According to r2SCAN, orthorhombic Zr4AsP2 (Cmcm) has an Im ε_inter at ħω = 0.5 eV of 68, an Im ε_inter at ħω = 0.75 eV of 53, an Im ε_inter at ħω = 1 eV of 40, an Im ε_inter at ħω = 1.25 eV of 28, an Im ε_inter at ħω = 1.5 eV of 21 and an Im ε_inter at ħω = 2 eV of 17.
At the r2SCAN level, tetragonal TlNi2Se2 (I4/mmm) shows an Im ε_inter at ħω = 0.5 eV of 27, an Im ε_inter at ħω = 0.75 eV of 26, an Im ε_inter at ħω = 1 eV of 14, an Im ε_inter at ħω = 1.25 eV of 10, an Im ε_inter at ħω = 1.5 eV of 10 and an Im ε_inter at ħω = 2 eV of 7.5.
According to r2SCAN, rhombohedral LaCo2Ga (R-3m) has an Im ε_inter at ħω = 3 eV of 11 and an Im ε_inter at ħω = 5 eV of 5.9.
According to r2SCAN, BaAg5Sn2 (Immm) has an Im ε_inter at ħω = 3 eV of 7.2 and an Im ε_inter at ħω = 5 eV of 6.0.